Computed values

We ran DFT-r2SCAN on the (110) surface of LuRh3B (space group Pm-3m) (ending in LuRhB over 2 Rh and, on the other side, ending in 2 Rh over LuRhB) and found that its mean surface energy γ is 2.32 J/m^2 and its directionally averaged mean tensile surface stress f is 1.3 N/m.
When interstitial S in Hg3CdS4 (space group Pmn21) is calculated with r²SCAN+rVV10 with HSE06 band edges (remark: further charges may be stable), the (4+/2+) CTL above the VBM is 0.02 eV, the (4+/2+) CTL below the CBM is 0.87 eV, the (2+/0) CTL above the VBM is 0.52 eV and the (2+/0) CTL below the CBM is 0.37 eV.
We ran DFT-HSE06 on GaSBr (space group Pca2₁, #29) and found that its calculated Eg (1L) is 4.33 eV.
When a Rh-on-Zn antisite (Rh_Zn) in ZnRh₂Se₄ (space group Fd-3m, #227) is calculated with r²SCAN with HSE06 band edges, the number of singly occupied orbitals in the +2 charge state is 1 and the number of singly occupied orbitals in the -1 charge state is 2.
When the (11-1) facet of LaAgW₂O₈ (silver lanthanum tungstate) (space group C2/m, #12) (top layer O, then O, from the bulk band edges) is calculated with DFT-r2SCAN, the ionisation energy is 7.58 eV.
We ran r²SCAN+rVV10 with HSE06 band edges on In incorporated on the Cd sublattice (In_Cd) in Cu₂CdGeTe₂Se₂ (space group C2, #5) (in the growth that favours it most) and found that its formation energy with the Fermi level at midgap is 0.36 eV.
When Sr vacancy in SrCa3Hf4O12 (space group Pm) (in the growth that favours it most) is calculated with r²SCAN with HSE06 band edges (remark: further charges may be stable), the formation energy with the Fermi level at midgap is 0.02 eV.
We ran r²SCAN with HSE06 band edges on Zr incorporated on the Sc sublattice (Zr_Sc) in pyrochlore-type scandium disilicate and found that its (1+/0) CTL above the VBM is 4.66 eV, its (1+/0) CTL below the CBM is 1.02 eV, its (0/1−) CTL above the VBM is 4.88 eV and its (0/1−) CTL below the CBM is 0.79 eV.
When the (110) facet of ordered CdSe₀.₅S₀.₅ (space group I-42d, #122) (top layer Cd₂SeS, then Cd₂SeS, from the bulk band edges) is calculated with DFT-HSE06, the EA is 4.66 eV.
When the (001) facet of Co₃ZnGa₂ (space group P4/mmm, #123) (top layer Co, then Ga and, on the other side, top layer Zn, then Co) is calculated with DFT-r2SCAN, the mean surface energy γ is 1.91 J/m^2 and the directionally averaged mean tensile surface stress f is 3.1 N/m.
When BiZr₂Se₆ (space group C2/m, #12) is calculated with r²SCAN+rVV10, the energy cost of exfoliation per unit area (ΔE_exf) is 18.4 meV/Å^2, the per-atom exfoliation energy is 81 meV atom⁻¹, the E_exf (lower-energy stacking) is 19.0 meV/Å^2, the monolayer density of states at the Fermi level is 0.30 per eV per atom and the monolayer work function is 6.27 eV.
We ran DFT-r2SCAN on the (0001) facet of Dy₅Tl₃ (space group P6₃/mcm, #193) (top layer half a layer of Dy, then Dy₃Tl₃) and found that its workfunction is 3.07 eV.
We ran DFT-r2SCAN on the (011) facet of KLi₂BO₃ (space group Pnma, #62) (top layer K, then Li and O) and found that its E_surf is 0.49 J/m^2.
When a W interstitial (Wᵢ) in 2H-tungsten disulfide is calculated with r²SCAN+rVV10 with HSE06 band edges (remark: further charges may be stable), the ZPL position for electron capture by a center of charge +2 is 0.84 eV, the relaxation energy for electron capture in charge state +2 is 0.05 eV, the peak emission energy Eem for electron capture at charge +2 (if radiative) is 0.79 eV and the spectral width of the emission at T = 300 K (e⁻ capture, initial q = +2) is 0.12 eV.
We ran r²SCAN with HSE06 band edges on an O vacancy (V_O) in Cs₃LiTi₇O₁₆ (space group P1, #1) (site 1a at 0.15 0.44 0.23, in the growth that favours it most) (remark: further charges may be stable) and found that its formation energy with the Fermi level at midgap is -1.88 eV.
When Sb incorporated on the Ge sublattice (Sb_Ge) in olivine magnesium orthogermanate is calculated with r²SCAN with HSE06 band edges, the number of singly occupied orbitals in the +1 charge state is 0.00, the number of singly occupied orbitals in the 0 charge state is 1 and the number of singly occupied orbitals in the -1 charge state is 0.00.